First-principles data

Q: What does a collision-limit estimate on r2SCAN-D4//PBE0-D3(BJ) give for the gas-phase reaction SnCl2(thf) → SnCl2 + THF (thf: tetrahydrofuran) (remark: not checked against measurements)?
A: The log10 of an upper bound on the high-pressure rate constant in s⁻¹ (200 °C) is 9.2, the log10 of an upper bound on the high-pressure rate constant in s⁻¹ (300 °C) is 10.8 and the log10 of an upper bound on the high-pressure rate constant in s⁻¹ (400 °C) is 11.9.

Q: What does a collision-limit estimate on ωB97M-V//PBE0-D3(BJ) give for the gas-phase reaction AlEt3(NHMe2) → AlEt3 + HNMe2 (remark: not checked against measurements)?
A: The log10 of an upper bound on the high-pressure rate constant in s⁻¹ (200 °C) is 6.2, the log10 of an upper bound on the high-pressure rate constant in s⁻¹ (300 °C) is 8.4 and the log10 of an upper bound on the high-pressure rate constant in s⁻¹ (400 °C) is 9.9.

Q: What does a collision-limit estimate on ωB97M-V//PBE0-D3(BJ) give for the gas-phase reaction MoCl5I → MoCl5 + I (remark: not checked against measurements; unsure, as CCSD(T) disagrees; at the collision or kT/h limit)?
A: The log10 of an upper bound on the high-pressure rate constant in s⁻¹ (200 °C) is 13.0.

Task: estimate the a collision-limit estimate on ωB97M(2)//PBE0-D3(BJ) result for the gas-phase reaction In(acnac)3 → In(acnac)2 + acnac (acnac: 4-methylamino-3-penten-2-onato) (remark: not checked against measurements).
Answer: log10 of an upper bound on the high-pressure rate constant in s⁻¹ (200 °C) -19.0, log10 of an upper bound on the high-pressure rate constant in s⁻¹ (300 °C) -11.9 and log10 of an upper bound on the high-pressure rate constant in s⁻¹ (400 °C) -6.9